Calculated properties

Crystal; Space group; Method; Result
tetragonal Mn5Fe2S8; P-42m; r2SCAN; "crystal density 3.33 g/cm³; cohesive energy 4.17 eV atom⁻¹"
rhombohedral Ti7S12; R-3; a learned potential, which relaxed it where DFT didn't; "MLIP-relaxed volume 18.25 Å3/atom; E_form (relaxed and evaluated with an ML potential) -1.431 eV atom⁻¹; energy above hull (E_hull) from relaxation with only a machine learning interatomic potential 58 meV atom⁻¹"
BiRuTcO6; R3; r2SCAN; average volume per atom 12.6 Å3/atom
cubic PaCoGe; F-43m; r2SCAN; "crystal density 10.56 g/cm³; cohesive energy 5.52 eV atom⁻¹"